Calculated properties

1. HfO2 (amorphous, 6.7 surface F per nm²), Cl atom (bonded to 2 Hf of the surface) of reacted SiCl4 (split into Cl3Si (on O) and Cl (on Hf)), surface concentration Γ = 0.84 nm⁻²: PBEsol ΔSCF on r²SCAN+rVV10 geometries (remark: its lab check passed, but had no case like this; one small patch, and a learned potential made the glass; the surface is metastable, as it has a lower form; other products may be lower) Cl 2p3/2 core-level binding energy (CLBE, from the surface's pre-adsorption vacuum level, aligned to one measured peak) 203.93 eV